{"formula": "Rh2FeGa", "sg": "Fm-3m", "case": "double counting: fixed, bands: r2scan, kelvin: 600", "xc": "r²SCAN+DMFT at 600 K with a fixed double counting", "relative DMFT spectral weight of the magnetic ions at the poorer gap edge (taken as 0 for no gap or a gap set by a wide band) [%]": 0.00}
{"formula": "CrSi", "sg": "No. 198", "case": "u: 5.1, j: 0.88, double counting: fixed, bands: r2scan, kelvin: 600", "xc": "r²SCAN+DMFT at 600 K with U = 5.1 eV, J = 0.88 eV and a fixed double counting, paramagnetic", "DMFT-calculated electronic gap of the paramagnet [eV]": 0.0, "DMFT long-time local moment along one axis in the paramagnetic state, maximum over sites [Bohr magnetons]": 1.02, "maximum DMFT instantaneous local moment √⟨m_z²⟩ [Bohr magnetons]": 2.27, "lab value": "CrSi (P213): band gap = 0 eV (metallic, no gap)"}
{"formula": "Hf3Te2", "sg": "No. 139", "xc": "r²SCAN+D4", "net magnetic moment μ [μ_B/atom]": 0.0}
{"formula": "chalcopyrite MgSiAs2", "sg": "No. 122", "xc": "diffusion Monte Carlo on cohesion (with LDA's fixed nodes, against r²SCAN)", "DMC correction to E_coh [eV/atom]": -0.05}
{"formula": "Sm3Au3Bi4", "sg": "No. 220", "case": "(310) surface plane", "xc": "r2SCAN meta-GGA", "surface energy γ [J m⁻²]": 0.8}
{"formula": "ZrNiBi", "sg": "F-43m", "xc": "r2SCAN meta-GGA", "E_f [eV/atom]": -0.4}
{"formula": "Mg2Al2Te2S3", "sg": "No. 164", "xc": "r2SCAN meta-GGA", "mean atomic volume [Å^3/atom]": 25}
{"formula": "ZrVFe", "sg": "No. 38", "xc": "r2SCAN meta-GGA", "D_calc [g/cm³]": 6.97, "decomposition energy ΔE_d (compound minus competing phases) [meV/atom]": 11, "cohesive energy [eV/atom]": 5.10, "D(E_F) [per eV per atom]": 0.76}